DFT results

According to PW91, VWCN (R3m) (uniaxial strain ∥ [0001]: -1%) has a V/N of 9.9 A^3/atom.
According to DFT (PBE), a sheet of WMoO6 (remark: doubtful) has a workfunction of 7.84 eV.
At the DFT (PBEsol) level, Na₂PdI₆ (Fm3̄m) shows a minimum optical phonon frequency ω_min at the Γ point (imaginary modes negative) of -62.31 1/cm.
According to MACE-MPA-0 (machine-learned potential), Ag3BiO3 (R3c) has a minimum optical phonon frequency ω_min at the Γ point (imaginary modes negative) of 30.42 1/cm.
At the DFT (PBEsol) level, FeCoPtNi (P2/m) shows a formation energy of -0.06 eV/atom.
At the DFT-LDA level, K₂PbGeO₄ (C2) shows a formation energy of -1.89 eV/atom.
According to DFT (r2SCAN), AuCu3-type LaPb₃ ((001)-plane biaxial strain: -1%) (remark: doubtful) has an average vF of 5.440 10⁵ m/s.
At the DFT (PBEsol) level, WTiO₄ (Pnc2) (uniaxial strain ∥ [100]: -2.4%) shows a density of states N(E) averaged over approximately EF ± 0.4 eV of 0.616 states/eV per atom, a strain energy Es of 5.193 meV/atom and a σ (uniaxial, tension positive) of -6.283 GPa.
According to PET-OMAD-S (machine-learned potential), SrZrB₄C₄ (P4/m) has a formation energy of -0.29 eV/atom.
According to MACE-MPA-0 (machine-learned potential), Mg₃Cd₂Zn₃O₈ (P3m1) (uniaxial strain ∥ [11̄00]: -3%) has a V/N of 13.2 A^3/atom.
At the PBE+D3(BJ) level, HfSnSe₃Te (Cm) shows a minimum first-shell coordination distance d_min of Hf of 2.653 Å and a distance from hafnium to the furthest atom in its first coordination sphere of 2.963 Å.
According to GW (G0W0 from PBEsol), BaSrHf₂O₆ (R3m) (cell parameters taken from BaSrTi₂O₆) has a calculated VBM–CBM gap of 5.51 eV.
At the DFT (r2SCAN) level, ordered PbTe₀.₅S₀.₅ (R3̄m) shows a V/N of 30.5 A^3/atom.
At the DFT (PBE) level, Ba₂SrTi₃O₉ (Cmmm) (remark: doubtful) shows a hole conductivity effective mass (directional harmonic mean) of 1.154 m₀.
At the DFT (r2SCAN) level, HfZrMo2Si2 (Pmc21) (+1.6% biaxial strain in the (001) plane, other dimensions held) shows an avg. NN distance rNN of 2.616 Å, a minimum first-shell coordination distance d_min of Mo of 2.541 Å and a distance from molybdenum to the furthest atom in its first coordination sphere of 2.763 Å.
According to DFT (PBEsol), a 2D sheet of Sn₃Ge₅S₄Se₄ (in-plane εxx = εyy = +2%) (remark: doubtful) has an EA of 4.00 eV.